Computed values

Within HSE06 on r²SCAN geometries, a Ga atom (with a share of the trapped electrons; neighbours O at 1.88, 1.91 and 1.92 Å; nearest metal Zn at 2.56 Å; 1.56 Å from the defect) at an O vacancy (charge 0; the missing O was bonded to 1 Ga and 3 Zn; nearest metals Zn at 1.4 Å, Ga at 1.6 Å, Zn at 2.4 Å, Zn at 2.6 Å and Zn at 3.3 Å) in amorphous In-Ga-Zn oxide (In:Ga:Zn = 1:3:6) (remark: such values missed their lab check; a learned potential made the glass; includes a lasting rearrangement of the glass) is found to have a quadrupole coupling C_Q of ⁷¹Ga of -20.0 MHz and a field-gradient asymmetry η of 0.27.
Within r²SCAN, an O atom (bonded to 2 Ga and 1 Zn; 3.11 Å from the defect) at an O vacancy with one H 4.1 Å away (charge -1; as H on metal; the missing O was bonded to 2 Ga and 1 Zn; the metals nearest to the vacant site are Zn at 1.3 Å, Ga at 1.4 Å, Ga at 2.5 Å, Ga at 3.3 Å and Ga at 3.7 Å) in amorphous Ga-Zn oxide (Ga:Zn = 2:1) (remark: such values missed their lab check; a learned potential made the glass; metals trap two of the electrons; includes a lasting rearrangement of the glass) is found to have a quadrupole coupling C_Q of ¹⁷O of 5.43 MHz and a field-gradient asymmetry η of 0.51.
Within DD-PBE0 on HSE06 geometries, a pair made of a substitutional Zr impurity at the Hf site and a substitutional Y impurity at the Hf site in monoclinic HfO₂ (charge +1, spin 1, about C1 symmetry, nucleus: Hf with 7 O at 2.08 to 2.15 Å, 2.15 Å from the atom with the most spin) (remark: the isotropic part lacks core polarization) is found to have an isotropic ¹⁷⁷Hf hyperfine coupling a of -20.3 MHz and an axial ¹⁷⁷Hf hyperfine coupling b (A∥ = a + 2b) of -0.18 MHz.
Within LAK on r²SCAN geometries, a Ga atom (bonded to 5 O at 1.83 to 2.06 Å) in amorphous multicomponent oxide with In, Ga and Zn cations in a mole ratio of 1:4:1 (defect-free, quenched sample 7) (remark: such values missed their lab check; a learned potential made the glass; the sign means little, as η is near 1) is found to have a quadrupole coupling C_Q of ⁷¹Ga of 10.4 MHz.
An ordered monolayer of the aminosilane C15H33NSi (O-H* + R-SiMe2(NMe2) → O-SiMe2R* + HNMe2, R = undec-10-enyl) on 4H-SiC(0001):OH, with a 1:1 ratio of OH to top-layer Si atoms (2.44 molecules per nm², 1 per cell) was studied in optB88-vdW on rev-vdW-DF2 geometries (remark: not checked against measurements; on the hexagonally stacked one of this polytype's two terraces), where its reaction energy per molecule (from the uncoated surface and the gas, negative if favourable) equals -1.25 eV.
zinc at the coincidence-lattice interface of molybdenum (110) with the titanium-terminated (111) face of TiN (substituting on the most open Mo site, one solute atom per 0.98 nm², matched at 14:13 surface cells, rotated by 0.8°, TiN strained by 0.2% and -2.7%) was studied in r²SCAN (remark: not checked against measurements; an idealized interface, with no sites tried inside the TiN), where its segregation energy from a substitutional site in bulk Mo (negative if bound) equals -0.15 eV.
Within rev-vdW-DF2, the reaction Ir(hfac)(CO)2* → Ir(hfac)(CO)* + CO* on Ir(111) precovered with 6.2 CH3 per nm² (1.61 nm² cell, hfac: hexafluoroacetylacetonate) is found to have a Ir-C distance in the transition state (breaking bond) of 2.72 Å, a magnitude of the transition state's imaginary frequency (rigid slab) of 157 cm-1, a net Bader charge on the adsorbate in the transition state of -0.49 e and a zero-point correction to the forward barrier of -0.02 eV.
Within r²SCAN, a substitutional Cd impurity at the Y site in Y₃Al₅O₁₂ garnet (remark: this charge state isn't settled) is found to have a distance from the Cd atom to its nearest neighbour, O (charge +2) of 2.25 Å and a displacement of the Cd atom from the lattice site (charge +2) of 0.31 Å.
A substitutional Zr impurity at the La site in hexagonal La₂O₃ (charge -1) was studied in r²SCAN (remark: such values missed their lab check, which had only other elements), where its initial-state La 3d binding-energy shift from the perfect crystal (one atom 3.5 Å from the defect's centre, the 3rd highest in value of 3 sorts there) equals -0.17 eV, its initial-state La 3d binding-energy shift from the perfect crystal (one atom 3.5 Å from the defect's centre, the 2nd highest in value of 3 sorts there) equals -0.11 eV, its initial-state La 3d binding-energy shift from the perfect crystal (mean over 2 atoms 3.5 Å from the defect's centre, the highest in value of 3 sorts there) equals -0.01 eV, its initial-state La 3d binding-energy shift from the perfect crystal (one atom 3.8 Å from the defect's centre) equals -0.28 eV, its initial-state La 3d binding-energy shift from the perfect crystal (mean over 2 atoms 3.9 Å from the defect's centre) equals -0.08 eV and its initial-state La 3d binding-energy shift from the perfect crystal (mean over 2 atoms 4.0 Å from the defect's centre) equals -0.26 eV.
Within PBEsol on HSE06 geometries, a pair made of a missing Ga atom and a substitutional W impurity at the In site in InGaZnO₄ [P2/m, no. 10] (Ga and Zn ordered in rows, charge -1, spin 1/2, on the In site with 6 O at a mean 2.19 Å, about C1 symmetry, nucleus: In with 6 O at 2.13 to 2.31 Å, 3.34 Å from the atom with the most spin) (remark: sensitive to the k-mesh) is found to have a quadrupole coupling eQVzz/h of ¹¹⁵In of 239 MHz and a net spin on the atom (in its Voronoi cell) of 0.025 electrons.
An O atom (in a molecule with no bond to the surface; bonded to H and C; donating an H bond to O) of intact adsorbed hexafluoroacetylacetone (enol) on amorphous Si3N4 with 4.3 NH2 and 4.3 NH per nm² (coverage 0.86 per nm²) was studied in r²SCAN on r²SCAN+rVV10 geometries (remark: one small patch, and a learned potential made the glass; the surface is metastable, as it has a lower form; at best metastable, as a reacted form is lower), where its Bader charge of O (ground state) equals -1.27 e.
Within PBEsol on rescaled r²SCAN geometries, cleavage through a sheet of Au on Mo sites in the (100) plane of Mo [Im-3m] (2.52 Au per nm² or 1 per 4 primitive cells of the plane, neutral cell, cut between atomic planes 1.58 Å apart) (remark: not checked against measurements; may be of another magnetic state) is found to have a relaxed work of separation (both faces together) of 5.96 J/m².
Within G0W0@ωB97X-D3(BJ)//ωB97X-D3(BJ), gaseous ZnCl2(OH2) (name: aquadichlorozinc) (remark: not checked against measurements) is found to have a binding energy of occupied level 2 (counted from the highest, with levels of like energy grouped) of 11.4 eV, a binding energy of occupied level 3 (counted from the highest, with levels of like energy grouped) of 11.6 eV, a binding energy of occupied level 4 (counted from the highest, with levels of like energy grouped) of 12.3 eV, a binding energy of occupied level 5 (counted from the highest, with levels of like energy grouped) of 12.8 eV, a binding energy of occupied level 6 (counted from the highest, with levels of like energy grouped) of 14.9 eV and a binding energy of occupied level 7 (counted from the highest, with levels of like energy grouped) of 16.8 eV.
Within RPBE//rev-vdW-DF2, the reaction HCOOH* → HCO* + OH* on Rh(211) precovered with 1.7 (EtCp) per nm² (1.78 nm² cell) (remark: the clean surface's cell may differ in width) is found to have an energy of the transition state less that on the clean surface, both relative to the gas of 0.00 eV.
Within r²SCAN, an O atom (bonded to 2 Ga and 1 Zn; 3.25 Å from the defect) at interstitial H (charge +1; as a hydroxyl; nearest metals Ga at 2.5 Å, Ga at 2.6 Å, Ga at 3.1 Å, Ga at 3.4 Å and Ga at 3.5 Å) in amorphous ternary oxide containing gallium and zinc in a mole ratio of 5 to 1 (remark: not checked against measurements; a learned potential made the glass; without the cell's charged background, about 0.2 eV higher per unit of positive charge; with the core hole its sign may differ) is found to have an initial-state O 1s binding-energy shift (relative to its element's mean in the defect-free film) of 0.12 eV and an initial-state O 1s binding-energy shift (relative to the same atom without the defect) of 0.15 eV.
Within HSE06 on r²SCAN geometries, an In atom (bonded to 5 O; 3.58 Å from the defect) at an O vacancy (charge 0; the missing O was bonded to 2 Ga; nearest metals Ga at 1.6 Å, Ga at 1.7 Å, Ga at 2.6 Å, In at 3.3 Å and In at 3.5 Å) in amorphous ternary oxide containing indium and gallium in a mole ratio of 1 to 2 (remark: such values missed their lab check, which had only other elements; a learned potential made the glass) is found to have a quadrupole coupling C_Q of ¹¹⁵In of -210 MHz.